{"formula": "six-coordinate site of α-AlF3(01-12)", "case": "ligand transfer F* + Ga(CH3)3 → CH3* + GaF(CH3)2, which hands CH3 to a top Al atom (originally bonded to 6 F), surface area of 1.92 nm² per cell", "xc": "r2SCAN+rVV10", "ZPE correction to E_ads before reaction [eV]": 0.11, "ZPE correction to the reaction energy (separated reactants → separated products) [eV]": 0.00}
{"formula": "α-cristobalite SiO2(101) surface with 4.9 single silanol groups per nm²", "case": "O atom (in C5H5O3Ru; bonded to 2 O) of the adsorbed product of the step O-Ru(C5H5)* + O3 → O-Ru(C5H5O3)* (earlier: RuCp2 binds at O-H and loses Cp as CpH), surface coverage 0.61 nm⁻²", "xc": "r2SCAN ΔSCF on r2SCAN+rVV10 geometries", "remark": "not checked against measurements; the product may have lower forms", "initial-state part of the O 1s shift (relative to O bonded to 2 O in gaseous O3) [eV]": -4.76}
{"formula": "the aqueous equilibrium [Te(C6H5O7)(OH)4]⁻ ⇌ [TeO(C6H5O7)(OH)3]²⁻ + H⁺", "case": "ligand, in any protonation state: citrate", "xc": "r2SCAN-D4/SMD//B3LYP-D4 with no outer waters and a literature proton hydration energy", "remark": "the same calculation in ωB97M-V/SMD missed its lab check; the method's mean absolute error on like measurements is 4.0 log units", "negative base-10 logarithm of the acid dissociation constant at 25 °C": 4.1}
{"formula": "Cu on In's site with added H near the interface of amorphous HfO2 on amorphous In2O3", "case": "3.2 Å into the amorphous In2O3 from interface 1", "xc": "HSE06", "remark": "one site in one model; its depth differs with its charge", "net spin polarization N↑ − N↓ in charge state +3 [μ_B]": 0.00}
{"formula": "rutile GeO2", "case": "complex formed by Ga substituting for Ge and an O-site vacancy, in the q = -1 charge state", "xc": "r2SCAN", "remark": "such values missed their lab check", "initial-state shift in O 1s core-electron binding energy (ΔCEBE) from its perfect-crystal value, for a single atom 3.5 Å from the defect center [eV]": -0.60}
{"formula": "amorphous indium zinc oxide with an atomic In:Zn ratio of 1:3", "case": "Zn atom (bonded to 4 O at 1.90 to 2.03 Å) (the 3rd highest in coupling of 4 such), undefected host, quenched structure no. 5", "xc": "r2SCAN", "remark": "such values missed their lab check; a learned potential made the glass; the sign means little, as η is near 1", "⁶⁷Zn quadrupolar coupling constant C_Q [MHz]": -22.3, "quadrupole asymmetry parameter η": 0.95}
{"formula": "the reaction HfCp(NH)Cl* → HfCpCl* + NH* on Hf/N-terminated HfN(100)", "xc": "optB88-vdW//rev-vdW-DF2", "remark": "the same calculation in rev-vdW-DF2 missed its lab check", "activation barrier relative to the adsorbed reactant [eV]": 2.08}
{"formula": "Sn transport along the coincidence interface of Ru(0001) with TiN(111), Ti-terminated", "case": "domain-matched at 16:13 surface unit cells, 13.9° twist, TiN carrying strains of 0.3% and 0.3%", "xc": "PBEsol", "remark": "the same calculation in r2SCAN missed its lab check; an idealized interface", "substitutional tin energy relative to the most stable tin state there [eV]": 0.00, "energy of the Sn_Ru–V_Ru pair relative to the most stable Sn state there [eV]": 1.46}
{"formula": "the aqueous cleavage of the In-N bond of In(OH)F(H2O)-NHIn(OH)2(H2O) (a cluster model of InN) by HF", "case": "3 further explicit waters, etchant at 1 mol/L, a path on which the metal first binds the new group", "xc": "r2SCAN-D4/SMD//B3LYP-D4", "remark": "this method missed its lab check; includes the metal's uptake of water; the metal may hold too few waters; forms with a further bridge, which can be much lower, were left out", "G_rel of the reactant complex (RC) at 25 °C, with the infinitely separated reactants set to zero [kJ/mol]": -73.7, "free energy of the In–F bond-forming transition state TS1 relative to the isolated reactants at 25 °C [kJ/mol]": -50.0, "free energy at 25 °C of the intermediate with the bond unbroken and a new non-aqua ligand on the metal centre, relative to the isolated reactants [kJ/mol]": -83.7, "Gibbs free energy of the product complex relative to the separated reactants at 25 °C [kJ/mol]": -92.4}
{"formula": "wurtzite GaN", "case": "Fe interstitial defect, charge state +1, 3 unpaired electrons, free-carrier scattering neglected, defect concentration 1 × 10²⁰ cm⁻³, directionally averaged", "xc": "r2SCAN + T-matrix and Boltzmann transport", "remark": "this method missed its lab check on dopants that give free carriers; the defect's scattering is probably a little low; leaves out scattering by the defect's spin or reorientation", "relative reduction in κph (300 K) [%]": 57, "increase in thermal resistivity at 300 K [m K/kW]": 5.5}
{"formula": "reaction Rh(EtCp)(cod)* → Rh(cyclo[CCH2CH2CHCHCH2CH2CH])(EtCp)* + H* on Rh(211) precovered with 7.9 NH per nm²", "case": "1.78 nm² cell, cod: 1,5-cyclooctadiene", "xc": "optB88-vdW//rev-vdW-DF2", "remark": "the same calculation in rev-vdW-DF2 missed its lab check on clean surfaces' barriers; it binds differently on the clean surface", "change in apparent activation energy relative to the clean surface, both measured from the gas phase [eV]": 2.14}
{"formula": "the second transition state in the aqueous cleavage of the Si-Si bond of SiF3-Si(SiH3)(GeH3)2 (a cluster model of SiGe) by HF2⁻", "case": "3 further explicit waters, etchant at 1 mol/L, associative path; at this point: Si-F forms and H transfer", "xc": "B3LYP-D4/C-PCM", "length of the Si–Si bond to the leaving group [Å]": 2.369, "magnitude of the imaginary vibrational frequency [cm⁻¹]": 126, "interatomic distance r(Si-F) for the developing bond [Å]": 2.387, "forming bond–leaving group bond angle [degrees]": 80}
{"formula": "paired Sr_Hf and V_O at the 180° DW on (100) in o-Hf0.5Zr0.5O2 (Pca2_1)", "case": "reversal of the tetragonal pattern without a polar-layer shift, cations ordered on alternate planes normal to c, one defect of charge 0 per 51 Å² of wall, at (0, 0, 0) and (0.25, -0.25, 0.25) of the nonpolar prototype cell, O site in 3-fold coordination", "xc": "HSE06 on r2SCAN+rVV10 geometries", "remark": "not checked against measurements; the wall slides freely from some places", "domain-wall binding energy of the defect (positive = bound) [eV]": 1.388}
{"formula": "gaseous Si(OMe)3(OPh)", "case": "name: trimethoxy(phenoxy)silane", "xc": "binary-encounter-Bethe (BEB) theory on G0W0 levels//ωB97X-D3(BJ)", "remark": "not checked against measurements", "total ionization cross section at an incident electron energy of 70 eV [Å²]": 32.0, "total ionization cross section at an incident electron energy of 100 eV [Å²]": 31.6, "total ionization cross section at an incident electron energy of 200 eV [Å²]": 25.6, "total ionization cross section at an incident electron energy of 500 eV [Å²]": 15.3, "total ionization cross section at an incident electron energy of 1000 eV [Å²]": 9.34}
{"formula": "a bilayer of PtSSe (Se-Pt-S from the bottom) on PtSe2 sliding from AbC AbC to AbC BcA stacking", "case": "sites lettered from the bottom, anions in capitals, strained to a common lattice", "xc": "LDA", "remark": "not checked against measurements; the LDA lacks long-range dispersion", "AbC AbC stacking interlayer binding energy [meV Å⁻²]": 18.04}
{"formula": "reaction Co(CH3N(CH2)CH2CH2N(CH3)CH3)* → Co* + CH3N(CH2)CH2CH2N(CH3)CH3* on Al/Co-terminated CoAl(110) precovered with 2.2 I per nm²", "case": "in-plane cell area 0.91 nm²", "xc": "rev-vdW-DF2", "remark": "this method puts whole depositions too far uphill", "ΔE of reaction with adsorbates at infinite separation [eV]": 0.48}
{"formula": "4H-SiC", "case": "complex formed by Ga substituting for Si and a Si-site vacancy, hh configuration (hexagonal Si site + hexagonal Si site), total magnetic moment 2 μB for q = -1 and 3 μB for q = -2", "xc": "HSE06", "remark": "the same atoms are lower as another defect; the spin is unsure; may be a broken-symmetry spin state; the pair isn't bound at some charges; such values missed their lab check", "lattice relaxation energy in charge state -1, starting from the relaxed structure of charge state -2 [eV]": 0.23, "Huang–Rhys factor S for relaxation in charge state -1 from the geometry of charge state -2": 3.4, "effective vibrational energy ħΩ of the charge -1 state along the -1/-2 configuration coordinate [meV]": 52, "lattice relaxation energy in charge state -2, starting from the relaxed structure of charge state -1 [eV]": 0.23, "Huang–Rhys factor S for relaxation in charge state -2 from the geometry of charge state -1": 3.4, "effective vibrational energy ħΩ of the charge -2 state along the -1/-2 configuration coordinate [meV]": 52}
{"formula": "Mg at the Σ7 (0001) twist GB in hcp Ru", "case": "area per solute atom of 1.33 nm²", "xc": "r2SCAN", "remark": "not checked against measurements", "FS segregation energy with the solute in its most stable site on either fracture surface, substitutional site in bulk Ru as zero (negative = bound) [eV]": -1.80}
{"formula": "monoclinic Ga2O3", "case": "P substituting for O, on the O site with 4 Ga neighbours at a mean 2.01 Å, and after taking an electron on the O site with 3 Ga neighbours at a mean 1.87 Å, net spin 0 μB at charge +7 and 1 μB at charge +6", "xc": "r2SCAN", "remark": "it has rearranged away from the named sites; the same atoms are lower as another defect; one charge is never the lowest (negative U); an unsure charge correction; this method missed its lab check", "E(7+/6+) - E_VBM [eV]": 0.63, "E_CBM - E(7+/6+) [eV]": 2.39}
{"formula": "Co(iPr-dad)2 adsorbed on Co/Si-terminated CoSi(100) precovered with 3.8 I per nm²", "case": "1.56 nm² cell, iPr-dad: 1,4-diisopropyl-1,4-diazabutadiene", "xc": "rev-vdW-DF2", "remark": "the search may have missed a lower arrangement of the layer", "adsorbate net charge from Bader charge analysis [e]": 0.61, "change in surface work function after adsorption [eV]": -1.33, "highest harmonic vibrational frequency of the adsorbate [cm⁻¹]": 3101}
{"formula": "the aqueous cleavage of the Si-Si bond of SiH(OH)2-SiH3 (a cluster model of silicon) by water (helped by NH3)", "case": "3 further explicit waters, etchant at 1 mol/L, associative path", "xc": "PBE0-D3(BJ)/SMD//B3LYP-D4", "remark": "this method missed its lab check", "Gibbs free energy of activation ΔG‡ at 25 °C for the greatest climb from the reactants or any previously reached minimum [kJ/mol]": 49.7, "log10 of the per-bond transition state theory rate in s⁻¹ at 25 °C in 1 M etchant": 4.1}
{"formula": "wurtzite GaN co-doped with Mg (16.7% of cation sites) and Ta (8.33% of cation sites)", "case": "cell relaxed to zero stress, single Ga36Mg8Ta4N48 SQS, lowest-energy polarization inversion path found with no imposed uniformity, 48 f.u.", "xc": "r2SCAN+rVV10", "volume per cation site at the transition state [Å³]": 24.02, "c/a at the transition state": 1.619, "calculated E_gap (at the transition state) [eV]": 2.04}
{"formula": "the gas-phase dissociation Mo(vtms)(CO)5⁺ → Mo(CO)5⁺ + SiMe3(vinyl)", "case": "vtms: vinyltrimethylsilane", "xc": "ωB97M-V//ωB97X-D3(BJ)", "remark": "not checked against measurements; far from the other functionals", "reaction energy for dissociation at 0 K [eV]": 1.82}
{"formula": "wurtzite AlN", "case": "complex formed by Hf substituting for Al and S substituting for N, charge +1, spin 1/2, about Cs symmetry, nucleus: Al with 3 N at 1.85 to 1.86 Å and 1 S at 2.21 Å, 3.83 Å from the atom with the most spin", "xc": "DD-PBE0 on HSE06 geometries", "remark": "the isotropic part lacks core polarization", "²⁷Al isotropic hyperfine coupling constant [MHz]": 42.7, "²⁷Al anisotropic hyperfine constant b (A∥ = a + 2b) [MHz]": 3.74}